| compound | symmetry | method | remark | energy of formation [eV/atom] |
|---|---|---|---|---|
| MgTa2O5 | Cmcm | r2SCAN+rVV10 | doubtful: it includes the strain energy of another functional's geometry | -2.7 |
| Zn6TiSc2 | P6/mmm | MACE-MPA-0 (machine-learned potential) | - | -0.3 |
| Al8La3Sr | P3m1 | HSE06 | doubtful: it includes the strain energy of another functional's geometry | -0.5 |
| CuLaAg | P4/nmm | optB88-vdW | - | -0.2 |